## rock-salt LaN [Fm-3m], temperature: 600, bands: hse06, doping: 19
Boltzmann transport at a constant relaxation time (r2SCAN's bands fitted to HSE06's, with spin-orbit coupling) results
Seebeck coefficient at 600 K and an electron concentration of 10¹⁹ cm⁻³ in the constant relaxation time approximation: -344 μV/K
m*_cond (10¹⁹ electrons/cm³, 600 K): 0.29 mₑ
n-type complexity factor Nv*K* at 600 K and n = 10¹⁹ cm⁻³: 4.0
maximum n-type power factor at 600 K (τ = 10 fs): 25.2 μW/(cm K²)
peak thermoelectric power factor (PF) for electrons along the most favorable axis at 600 K with a constant relaxation time of 10 fs: 25.2 μW/(cm K²)
best-to-worst-axis S²σ ratio at 600 K, at the electron concentration that maximises the best-axis S²σ: 1.0

## Sr4PtAs2 (strontium platinum arsenide) [I-42d, tetragonal], temperature: 600, bands: hse06, doping: 19
Boltzmann transport at a constant relaxation time (r2SCAN's bands fitted to HSE06's, with spin-orbit coupling) results
Seebeck coefficient at 600 K and an electron concentration of 10¹⁹ cm⁻³ in the constant relaxation time approximation: -497 μV/K
m*_cond (10¹⁹ electrons/cm³, 600 K): 0.94 mₑ
n-type complexity factor Nv*K* at 600 K and n = 10¹⁹ cm⁻³: 4.1
maximum n-type power factor at 600 K (τ = 10 fs): 35.7 μW/(cm K²)
peak thermoelectric power factor (PF) for electrons along the most favorable axis at 600 K with a constant relaxation time of 10 fs: 81.3 μW/(cm K²)
best-to-worst-axis S²σ ratio at 600 K, at the electron concentration that maximises the best-axis S²σ: 6.3

## Zn13Sb10 (zinc antimonide) [C2, monoclinic], temperature: 600, bands: hse06, doping: 19
Boltzmann transport at a constant relaxation time (r2SCAN's bands fitted to HSE06's, with spin-orbit coupling) results
Seebeck coefficient at 600 K and an electron concentration of 10¹⁹ cm⁻³ in the constant relaxation time approximation: -374 μV/K
m*_cond (10¹⁹ electrons/cm³, 600 K): 0.31 mₑ
n-type complexity factor Nv*K* at 600 K and n = 10¹⁹ cm⁻³: 5.1
maximum n-type power factor at 600 K (τ = 10 fs): 37.7 μW/(cm K²)
peak thermoelectric power factor (PF) for electrons along the most favorable axis at 600 K with a constant relaxation time of 10 fs: 63.8 μW/(cm K²)
best-to-worst-axis S²σ ratio at 600 K, at the electron concentration that maximises the best-axis S²σ: 3.4

## HgS [Pnma], temperature: 600, bands: hse06, doping: 19
Boltzmann transport at a constant relaxation time (r2SCAN's bands fitted to HSE06's, with spin-orbit coupling) results
Seebeck coefficient at 600 K and an electron concentration of 10¹⁹ cm⁻³ in the constant relaxation time approximation: -443 μV/K
m*_cond (10¹⁹ electrons/cm³, 600 K): 0.47 mₑ
n-type complexity factor Nv*K* at 600 K and n = 10¹⁹ cm⁻³: 6.2
maximum n-type power factor at 600 K (τ = 10 fs): 50.1 μW/(cm K²)
peak thermoelectric power factor (PF) for electrons along the most favorable axis at 600 K with a constant relaxation time of 10 fs: 86.3 μW/(cm K²)
best-to-worst-axis S²σ ratio at 600 K, at the electron concentration that maximises the best-axis S²σ: 13.4

## RbNbSe3 [P212121], temperature: 600, bands: hse06, doping: 19
Boltzmann transport at a constant relaxation time (r2SCAN's bands fitted to HSE06's, with spin-orbit coupling) results
Seebeck coefficient at 600 K and an electron concentration of 10¹⁹ cm⁻³ in the constant relaxation time approximation: -440 μV/K
m*_cond (10¹⁹ electrons/cm³, 600 K): 1.25 mₑ
n-type complexity factor Nv*K* at 600 K and n = 10¹⁹ cm⁻³: 1.4
maximum n-type power factor at 600 K (τ = 10 fs): 14.1 μW/(cm K²)
peak thermoelectric power factor (PF) for electrons along the most favorable axis at 600 K with a constant relaxation time of 10 fs: 39.1 μW/(cm K²)
best-to-worst-axis S²σ ratio at 600 K, at the electron concentration that maximises the best-axis S²σ: 37.6

## ScCdCuTl2Te4 [R3m, rhombohedral], temperature: 600, bands: hse06, doping: 19
Boltzmann transport at a constant relaxation time (r2SCAN's bands fitted to HSE06's, with spin-orbit coupling) results
Seebeck coefficient at 600 K and an electron concentration of 10¹⁹ cm⁻³ in the constant relaxation time approximation: -493 μV/K
m*_cond (10¹⁹ electrons/cm³, 600 K): 1.13 mₑ
n-type complexity factor Nv*K* at 600 K and n = 10¹⁹ cm⁻³: 2.9
maximum n-type power factor at 600 K (τ = 10 fs): 35.9 μW/(cm K²)
peak thermoelectric power factor (PF) for electrons along the most favorable axis at 600 K with a constant relaxation time of 10 fs: 46.1 μW/(cm K²)
best-to-worst-axis S²σ ratio at 600 K, at the electron concentration that maximises the best-axis S²σ: 3.0

## Ag3Cu3Ta2Te8 (silver copper tantalum telluride) [R3m, rhombohedral], temperature: 600, bands: hse06, doping: 19
Boltzmann transport at a constant relaxation time (r2SCAN's bands fitted to HSE06's, with spin-orbit coupling) results
Seebeck coefficient at 600 K and an electron concentration of 10¹⁹ cm⁻³ in the constant relaxation time approximation: -480 μV/K
m*_cond (10¹⁹ electrons/cm³, 600 K): 1.55 mₑ
n-type complexity factor Nv*K* at 600 K and n = 10¹⁹ cm⁻³: 1.6
maximum n-type power factor at 600 K (τ = 10 fs): 17.9 μW/(cm K²)
peak thermoelectric power factor (PF) for electrons along the most favorable axis at 600 K with a constant relaxation time of 10 fs: 19.3 μW/(cm K²)
best-to-worst-axis S²σ ratio at 600 K, at the electron concentration that maximises the best-axis S²σ: 1.1

## 2H-WTe2 [P63/mmc], temperature: 600, bands: hse06, doping: 19
Boltzmann transport at a constant relaxation time (r2SCAN's bands fitted to HSE06's, with spin-orbit coupling) results
Seebeck coefficient at 600 K and an electron concentration of 10¹⁹ cm⁻³ in the constant relaxation time approximation: -486 μV/K
m*_cond (10¹⁹ electrons/cm³, 600 K): 0.51 mₑ
n-type complexity factor Nv*K* at 600 K and n = 10¹⁹ cm⁻³: 8.8
maximum n-type power factor at 600 K (τ = 10 fs): 67.1 μW/(cm K²)
peak thermoelectric power factor (PF) for electrons along the most favorable axis at 600 K with a constant relaxation time of 10 fs: 88.2 μW/(cm K²)
best-to-worst-axis S²σ ratio at 600 K, at the electron concentration that maximises the best-axis S²σ: 3.5

## NaLiAg6Ni2Pd2O12 [R3], temperature: 600, bands: hse06, doping: 19
Boltzmann transport at a constant relaxation time (r2SCAN's bands fitted to HSE06's, with spin-orbit coupling) results
Seebeck coefficient at 600 K and an electron concentration of 10¹⁹ cm⁻³ in the constant relaxation time approximation: -508 μV/K
m*_cond (10¹⁹ electrons/cm³, 600 K): 1.15 mₑ
n-type complexity factor Nv*K* at 600 K and n = 10¹⁹ cm⁻³: 3.4
maximum n-type power factor at 600 K (τ = 10 fs): 37.8 μW/(cm K²)
peak thermoelectric power factor (PF) for electrons along the most favorable axis at 600 K with a constant relaxation time of 10 fs: 51.4 μW/(cm K²)
best-to-worst-axis S²σ ratio at 600 K, at the electron concentration that maximises the best-axis S²σ: 4.7

## CdTe2 (cadmium telluride) [Pa-3, cubic], temperature: 600, bands: hse06, doping: 19
Boltzmann transport at a constant relaxation time (r2SCAN's bands fitted to HSE06's, with spin-orbit coupling) results
Seebeck coefficient at 600 K and an electron concentration of 10¹⁹ cm⁻³ in the constant relaxation time approximation: -428 μV/K
m*_cond (10¹⁹ electrons/cm³, 600 K): 0.49 mₑ
n-type complexity factor Nv*K* at 600 K and n = 10¹⁹ cm⁻³: 4.8
maximum n-type power factor at 600 K (τ = 10 fs): 34.4 μW/(cm K²)
peak thermoelectric power factor (PF) for electrons along the most favorable axis at 600 K with a constant relaxation time of 10 fs: 34.4 μW/(cm K²)
best-to-worst-axis S²σ ratio at 600 K, at the electron concentration that maximises the best-axis S²σ: 1.0

## Bi2CdTe4 (bismuth cadmium telluride) [R-3m, rhombohedral], temperature: 600, bands: hse06, doping: 19
Boltzmann transport at a constant relaxation time (r2SCAN's bands fitted to HSE06's, with spin-orbit coupling) results
Seebeck coefficient at 600 K and an electron concentration of 10¹⁹ cm⁻³ in the constant relaxation time approximation: -177 μV/K
m*_cond (10¹⁹ electrons/cm³, 600 K): 0.20 mₑ
n-type complexity factor Nv*K* at 600 K and n = 10¹⁹ cm⁻³: 1.0
maximum n-type power factor at 600 K (τ = 10 fs): 21.3 μW/(cm K²)
peak thermoelectric power factor (PF) for electrons along the most favorable axis at 600 K with a constant relaxation time of 10 fs: 24.3 μW/(cm K²)
best-to-worst-axis S²σ ratio at 600 K, at the electron concentration that maximises the best-axis S²σ: 1.0

## KPb4LaSe6 (potassium lead lanthanum selenide) [I4_1/amd, tetragonal], temperature: 600, bands: hse06, doping: 19
Boltzmann transport at a constant relaxation time (r2SCAN's bands fitted to HSE06's, with spin-orbit coupling) results
Seebeck coefficient at 600 K and an electron concentration of 10¹⁹ cm⁻³ in the constant relaxation time approximation: -312 μV/K
m*_cond (10¹⁹ electrons/cm³, 600 K): 0.28 mₑ
n-type complexity factor Nv*K* at 600 K and n = 10¹⁹ cm⁻³: 2.8
maximum n-type power factor at 600 K (τ = 10 fs): 17.9 μW/(cm K²)
peak thermoelectric power factor (PF) for electrons along the most favorable axis at 600 K with a constant relaxation time of 10 fs: 25.9 μW/(cm K²)
best-to-worst-axis S²σ ratio at 600 K, at the electron concentration that maximises the best-axis S²σ: 13.8

## Na2ZnPbSn4 [P1], temperature: 600, bands: hse06, doping: 19
Boltzmann transport at a constant relaxation time (r2SCAN's bands fitted to HSE06's, with spin-orbit coupling) results
Seebeck coefficient at 600 K and an electron concentration of 10¹⁹ cm⁻³ in the constant relaxation time approximation: -367 μV/K
m*_cond (10¹⁹ electrons/cm³, 600 K): 0.37 mₑ
n-type complexity factor Nv*K* at 600 K and n = 10¹⁹ cm⁻³: 4.0
maximum n-type power factor at 600 K (τ = 10 fs): 38.4 μW/(cm K²)
peak thermoelectric power factor (PF) for electrons along the most favorable axis at 600 K with a constant relaxation time of 10 fs: 49.4 μW/(cm K²)
best-to-worst-axis S²σ ratio at 600 K, at the electron concentration that maximises the best-axis S²σ: 1.6

## ScZnCuTl2Te4 [R3m, rhombohedral], temperature: 600, doping: 19
a constant relaxation time in r2SCAN with spin-orbit coupling results
Seebeck coefficient at 600 K and an electron concentration of 10¹⁹ cm⁻³ in the constant relaxation time approximation: 8 μV/K
thermopower at 600 K for 10¹⁹ cm⁻³ hole doping within the constant scattering time approximation: 117 μV/K

## Tl2Ga4Te9 (thallium gallium telluride) [P4/m, tetragonal], temperature: 600, bands: hse06, doping: 19
Boltzmann transport at a constant relaxation time (r2SCAN's bands fitted to HSE06's, with spin-orbit coupling) results
Seebeck coefficient at 600 K and an electron concentration of 10¹⁹ cm⁻³ in the constant relaxation time approximation: -330 μV/K
m*_cond (10¹⁹ electrons/cm³, 600 K): 0.31 mₑ
n-type complexity factor Nv*K* at 600 K and n = 10¹⁹ cm⁻³: 3.0
maximum n-type power factor at 600 K (τ = 10 fs): 21.5 μW/(cm K²)
peak thermoelectric power factor (PF) for electrons along the most favorable axis at 600 K with a constant relaxation time of 10 fs: 22.1 μW/(cm K²)
best-to-worst-axis S²σ ratio at 600 K, at the electron concentration that maximises the best-axis S²σ: 1.1

## CdSb2 (cadmium antimonide) [I4_122, tetragonal], temperature: 600, bands: hse06, doping: 19
Boltzmann transport at a constant relaxation time (r2SCAN's bands fitted to HSE06's, with spin-orbit coupling) results
Seebeck coefficient at 600 K and an electron concentration of 10¹⁹ cm⁻³ in the constant relaxation time approximation: -192 μV/K
m*_cond (10¹⁹ electrons/cm³, 600 K): 0.16 mₑ
n-type complexity factor Nv*K* at 600 K and n = 10¹⁹ cm⁻³: 1.5
maximum n-type power factor at 600 K (τ = 10 fs): 9.4 μW/(cm K²)
peak thermoelectric power factor (PF) for electrons along the most favorable axis at 600 K with a constant relaxation time of 10 fs: 14.1 μW/(cm K²)
best-to-worst-axis S²σ ratio at 600 K, at the electron concentration that maximises the best-axis S²σ: 2.0